- 5-layer stack of WSe2 in AbA BcB AbA BcB CbC stacking, anion positions in capital letters, lowest atomic plane first: r2SCAN+rVV10 interlayer spacing between layers 1 and 2 from the bottom (nearest atomic planes) 3.277 Å, interlayer spacing between layers 2 and 3 from the bottom (nearest atomic planes) 3.271 Å, interlayer spacing between layers 3 and 4 from the bottom (nearest atomic planes) 3.271 Å, interlayer spacing between layers 4 and 5 from the bottom (nearest atomic planes) 3.263 Å
- 5-layer stack of WS2 in AbA BcB CaC BcB CbC stacking, anion positions in capital letters, lowest atomic plane first: LDA (remark: not checked against measurements) interlayer spacing between layers 1 and 2 from the bottom (nearest atomic planes) 2.936 Å, interlayer spacing between layers 2 and 3 from the bottom (nearest atomic planes) 2.940 Å, interlayer spacing between layers 3 and 4 from the bottom (nearest atomic planes) 2.942 Å, interlayer spacing between layers 4 and 5 from the bottom (nearest atomic planes) 2.949 Å